Calculated properties

At the RPBE on rescaled r2SCAN geometries level, carbon at an interstitial site (C_i) in cubic Mo (space group Im-3m) (most favorable site, C 6-fold coordinated to Mo, μ_C referenced to CH4 consumed and H2 formed) (remark: the same calculation in r2SCAN missed its lab check on heats of solution) shows a solution energy (without zero-point energy) of 2.70 eV and a solution energy (with zero-point energy from r2SCAN) of 2.17 eV.